Simulation summary

[transition-state theory on RPBE with PBEsol's prefactor] single Ir adatom at a square-microfacet (A-type) step on the Pd(111) surface (remark: the same calculation in r2SCAN+rVV10 missed its lab check on barriers; the adatom is metastable, as it's lower once it enters or rearranges the surface; functionals disagree on its spin; the slab's magnetism may be an artefact; only a scale, as the barrier is under 3 kT): k_terrace per path for hopping (T = 25 °C) = 2.9e+11 s⁻¹, k_terrace per path for hopping (T = 100 °C) = 4.3e+11 s⁻¹, k_terrace per path for hopping (T = 250 °C) = 6.9e+11 s⁻¹, k_terrace per path for hopping (T = 400 °C) = 9e+11 s⁻¹
[transition-state theory on PBEsol] single Mg adatom at a square-microfacet (A-type) step on the Rh(111) surface (remark: the same calculation in r2SCAN+rVV10 missed its lab check on barriers): k_terrace per path for hopping (T = 25 °C) = 1.1e+11 s⁻¹
[transition-state theory on RPBE with PBEsol's prefactor] single Fe adatom at a square-microfacet (A-type) step on the Hf(0001) surface (remark: the same calculation in r2SCAN+rVV10 missed its lab check on barriers; the program warned about an electronic state; functionals disagree on its spin; the slab's magnetism may be an artefact): k_terrace per path for hopping (T = 25 °C) = 1.2e+10 s⁻¹, k_terrace per path for hopping (T = 100 °C) = 4.5e+10 s⁻¹, k_terrace per path for hopping (T = 250 °C) = 1.9e+11 s⁻¹